{"compound": "tantalum diboride", "space_group": "#191", "system": "hydrogen trapped by the boron vacancy, H next to 3 Ta and 4 B", "method": "r2SCAN", "remark": "the real crystal is probably full of vacancies, unlike this ideal one", "closest H-Ta contact [Å]": 1.90, "closest H-B contact [Å]": 2.05, "d(H–V_B) with the vacancy at the nearest ideal B site [Å]": 0.91}
{"compound": "tantalum carbide", "space_group": "#225", "system": "hydrogen trapped by the carbon vacancy, H next to 6 Ta", "method": "r2SCAN", "closest H-Ta contact [Å]": 2.31, "d(H–V_C) with the vacancy at the nearest ideal C site [Å]": 0.00}